Formula & Symmetry & System & Theory & Remark & Result \\
\hline
monoclinic hafnia & P2_1/c, #14 & F(O)-Sn(Hf) complex, charge state +1, at the O site coordinated by 3 Hf at 2.04–2.14 Å & r²SCAN & - & average net Bader charge of 2 oxygen atoms at a distance of 3.1 Å from the defect centre -1.31 e; average net Bader charge of 2 oxygen atoms at a distance of 3.2 Å from the defect centre -1.34 e; Bader charge of one O atom 3.6 Å from the defect center (lower value of the 2 types at that distance) -1.35 e; q_Bader(O) for one atom 3.6 Å from the defect center (higher of 2 distinct values at this distance) -1.29 e; q_Bader(O) for one atom 3.7 Å from the defect center -1.30 e; q_Bader(O) for one atom 3.8 Å from the defect center -1.35 e \\
silanol-terminated SiO2 (α-cristobalite, (101) face) with 4.9 single ≡Si–OH sites per nm² & - & surface O atom (bonded to H and Si, and to Al of the adsorbate; donating an H bond to O; 0.1 Å below the adsorbate-free surface's top heavy atom) beside the adsorbed product of the step O-AlMe2* + H → O-AlMe(CH2)* + H2 (earlier: AlMe3 monomer binds at O-H and loses Me as CH4), surface coverage 0.61 nm⁻² & r2SCAN on r2SCAN+rVV10 geometries & the product may have lower forms & Bader effective charge of oxygen in the ground state -1.52 e; O Bader charge (core-hole state, incl. hole charge) -0.94 e \\